chalcopyrite CuGaTe2 by DFT-r2SCAN => theoretical density 5.90 g/cc, energy above the lowest-energy combination of other phases -36 meV/atom, cohesive energy E_c 3.16 eV/atom [measured: density = 5.99 g/cm³ (chalcopyrite), cohesive energy = 3.239 eV per atom (heat of atomization)]